First-principles data

- Ag2BeSe4Ti in I-42m: HSE06 hybrid DFT calculated bandgap energy 1.59 eV
- BeBi4CdGe2 in I-4, at the lattice parameters of BeCdSn2Bi4: HSE06 hybrid DFT calculated bandgap energy 0.00 eV